Computed values

## gamma-titanium aluminide (#123), +1.5% shear strain between [110] and [001]
LAK results
density of states within about 0.2 eV of the Fermi level: 0.764 states/eV per atom
mean Fermi velocity: 4.210 10⁵ m/s
energy relative to the unstrained cell: 1.494 meV/atom
shear stress: 1.955 GPa

## lutetium nickel phosphide (LuNiP2) (#129)
HISS results
volume: 15 Å³ per atom